{"compound": "tetragonal Sc₂GaGe₂", "space_group": "No. 127", "method": "r2SCAN", "V/N [Å^3/atom]": 18.5}
{"compound": "La2HfIn9", "space_group": "P4/mmm", "method": "r2SCAN", "unscreened Drude plasma energy [eV]": 4.53, "minimum unscreened plasma energy over polarizations [eV]": 4.15, "ħω of the lowest plasmon [eV]": 12.03, "LSPR quality factor −ε′/ε″ (λ = 633 nm)": 0.58, "solar absorptance α_s (opaque) [%]": 30, "visible light transmission (VLT) through a 10 nm film [%]": 19}